Simulation summary

[HSE06 on r²SCAN geometries] In-Ga-Zn oxide (amorphous, 5:1:6 metal atomic ratio), Zn atom (bonded to 4 O; 3.09 Å from the defect) at an O vacancy holding one H (charge -1; as H on metal; the missing O was bonded to 1 In, 1 Ga and 1 Zn; nearest metals Ga at 1.6 Å, In at 2.2 Å, Zn at 2.9 Å, In at 3.3 Å and In at 3.5 Å) (remark: such values missed their lab check; a learned potential made the glass; it may ionize in a larger cell; metals trap two of the electrons, and in HSE06 such forms are almost never as stable as charge +1): ⁶⁷Zn quadrupolar coupling constant C_Q = -18.4 MHz